DFT results

formula & space group & functional & result \\
\hline
Ni$_3$Rb$_8$O$_8$ & C2/m, #12 & r2SCAN+U & hole mass (along b) 7.1 m_e \\
Zn$_6$Cu$_5$Ru & Immm, #71 & r2SCAN meta-GGA & volume 13 Å³/atom \\